{"compound": "Mg2FeNbO6", "space_group": "R3", "method": "r²SCAN+U", "vibrational Helmholtz energy A_vib at 50 K [meV/atom]": 71, "vibrational Helmholtz energy A_vib at 100 K [meV/atom]": 70, "vibrational Helmholtz energy A_vib at 200 K [meV/atom]": 64, "vibrational Helmholtz energy A_vib at 298 K [meV/atom]": 51, "vibrational Helmholtz energy A_vib at 600 K [meV/atom]": -25, "vibrational Helmholtz energy A_vib at 1000 K [meV/atom]": -181}
{"compound": "AgCu3O4", "space_group": "P4_2/m", "method": "r²SCAN", "vibrational Helmholtz energy A_vib at 50 K [meV/atom]": 58, "vibrational Helmholtz energy A_vib at 100 K [meV/atom]": 55, "vibrational Helmholtz energy A_vib at 200 K [meV/atom]": 44, "vibrational Helmholtz energy A_vib at 298 K [meV/atom]": 24, "vibrational Helmholtz energy A_vib at 600 K [meV/atom]": -74, "vibrational Helmholtz energy A_vib at 1000 K [meV/atom]": -261}
{"compound": "RbCdBr3", "space_group": "Pnma", "method": "r²SCAN+rVV10", "vibrational Helmholtz energy A_vib at 50 K [meV/atom]": 15, "vibrational Helmholtz energy A_vib at 100 K [meV/atom]": 7, "vibrational Helmholtz energy A_vib at 200 K [meV/atom]": -26, "vibrational Helmholtz energy A_vib at 298 K [meV/atom]": -70, "vibrational Helmholtz energy A_vib at 600 K [meV/atom]": -250, "vibrational Helmholtz energy A_vib at 1000 K [meV/atom]": -550}
{"compound": "POF", "space_group": "P2_1", "method": "r²SCAN+rVV10", "vibrational Helmholtz energy A_vib at 50 K [meV/atom]": 76, "vibrational Helmholtz energy A_vib at 100 K [meV/atom]": 73, "vibrational Helmholtz energy A_vib at 200 K [meV/atom]": 60, "vibrational Helmholtz energy A_vib at 298 K [meV/atom]": 40, "vibrational Helmholtz energy A_vib at 600 K [meV/atom]": -53, "vibrational Helmholtz energy A_vib at 1000 K [meV/atom]": -230}
{"compound": "Ta2C", "space_group": "Pnma", "method": "r²SCAN", "vibrational Helmholtz energy A_vib at 50 K [meV/atom]": 60, "vibrational Helmholtz energy A_vib at 100 K [meV/atom]": 58, "vibrational Helmholtz energy A_vib at 200 K [meV/atom]": 45, "vibrational Helmholtz energy A_vib at 298 K [meV/atom]": 25, "vibrational Helmholtz energy A_vib at 600 K [meV/atom]": -76, "vibrational Helmholtz energy A_vib at 1000 K [meV/atom]": -265}
{"compound": "SrGaTaO5", "space_group": "C2/c", "method": "r²SCAN", "vibrational Helmholtz energy A_vib at 50 K [meV/atom]": 65, "vibrational Helmholtz energy A_vib at 100 K [meV/atom]": 63, "vibrational Helmholtz energy A_vib at 200 K [meV/atom]": 52, "vibrational Helmholtz energy A_vib at 298 K [meV/atom]": 34, "vibrational Helmholtz energy A_vib at 600 K [meV/atom]": -57, "vibrational Helmholtz energy A_vib at 1000 K [meV/atom]": -234}
{"compound": "hexagonal Cs2NaFeF6", "space_group": "R-3m", "method": "r²SCAN+U", "vibrational Helmholtz energy A_vib at 50 K [meV/atom]": 39, "vibrational Helmholtz energy A_vib at 100 K [meV/atom]": 35, "vibrational Helmholtz energy A_vib at 200 K [meV/atom]": 17, "vibrational Helmholtz energy A_vib at 298 K [meV/atom]": -11, "vibrational Helmholtz energy A_vib at 600 K [meV/atom]": -138, "vibrational Helmholtz energy A_vib at 1000 K [meV/atom]": -364}
{"compound": "MoOF4", "space_group": "P2_1/c", "method": "r²SCAN+rVV10", "vibrational Helmholtz energy A_vib at 50 K [meV/atom]": 63, "vibrational Helmholtz energy A_vib at 100 K [meV/atom]": 60, "vibrational Helmholtz energy A_vib at 200 K [meV/atom]": 46, "vibrational Helmholtz energy A_vib at 298 K [meV/atom]": 24, "vibrational Helmholtz energy A_vib at 600 K [meV/atom]": -81, "vibrational Helmholtz energy A_vib at 1000 K [meV/atom]": -274}
{"compound": "RbAgO", "space_group": "I4/mmm", "method": "r²SCAN", "vibrational Helmholtz energy A_vib at 50 K [meV/atom]": 34, "vibrational Helmholtz energy A_vib at 100 K [meV/atom]": 27, "vibrational Helmholtz energy A_vib at 200 K [meV/atom]": 4, "vibrational Helmholtz energy A_vib at 298 K [meV/atom]": -31, "vibrational Helmholtz energy A_vib at 600 K [meV/atom]": -177, "vibrational Helmholtz energy A_vib at 1000 K [meV/atom]": -429}
{"compound": "ZrIr", "space_group": "Cmcm", "method": "r²SCAN", "vibrational Helmholtz energy A_vib at 50 K [meV/atom]": 25, "vibrational Helmholtz energy A_vib at 100 K [meV/atom]": 21, "vibrational Helmholtz energy A_vib at 200 K [meV/atom]": -2, "vibrational Helmholtz energy A_vib at 298 K [meV/atom]": -35, "vibrational Helmholtz energy A_vib at 600 K [meV/atom]": -182, "vibrational Helmholtz energy A_vib at 1000 K [meV/atom]": -436}
{"compound": "BeZnSi2As4", "space_group": "I-4", "method": "r²SCAN", "vibrational Helmholtz energy A_vib at 50 K [meV/atom]": 47, "vibrational Helmholtz energy A_vib at 100 K [meV/atom]": 45, "vibrational Helmholtz energy A_vib at 200 K [meV/atom]": 32, "vibrational Helmholtz energy A_vib at 298 K [meV/atom]": 9, "vibrational Helmholtz energy A_vib at 600 K [meV/atom]": -99, "vibrational Helmholtz energy A_vib at 1000 K [meV/atom]": -301}
{"compound": "SrCaZnSbAs", "space_group": "Cmc2_1", "method": "r²SCAN+rVV10", "vibrational Helmholtz energy A_vib at 50 K [meV/atom]": 24, "vibrational Helmholtz energy A_vib at 100 K [meV/atom]": 19, "vibrational Helmholtz energy A_vib at 200 K [meV/atom]": -4, "vibrational Helmholtz energy A_vib at 298 K [meV/atom]": -39, "vibrational Helmholtz energy A_vib at 600 K [meV/atom]": -189, "vibrational Helmholtz energy A_vib at 1000 K [meV/atom]": -449}